DFT results

SrZn2O3 [Immm]
functional: HSE06
theoretical band gap: 2.99 eV

Ca4Bi2O9 [P-3c1]
functional: GW (G0W0 from r2SCAN)
theoretical band gap: 3.59 eV

Rb5CoO2Se [P4/mmm]
functional: r2SCAN+rVV10
theoretical band gap: 0.65 eV

MnFeRh4Al2 [P4/mmm]
functional: r2SCAN
theoretical band gap: 0.00 eV

BaTiCuAs2 [I-4m2]
functional: r2SCAN
theoretical band gap: 0.00 eV

Fe3Br8 [C2/m]
functional: r2SCAN+U+rVV10
theoretical band gap: 1.98 eV

Na3LiCuTeO6 [C2]
functional: HSE06
theoretical band gap: 3.83 eV

PaVCl6 [C2/m]
functional: r2SCAN+U+rVV10
theoretical band gap: 1.12 eV

TaFeIrPt [Pmmm]
functional: r2SCAN
theoretical band gap: 0.00 eV

DyCo3Ga2 [P6/mmm]
functional: r2SCAN
remark: 4f levels left out
theoretical band gap: 0.00 eV

Ba9La3Mg5Nb7O36 [Pmm2]
functional: HSE06
theoretical band gap: 3.96 eV

Bi10Mo3O24 [C2]
functional: GW (G0W0 from r2SCAN)
theoretical band gap: 4.26 eV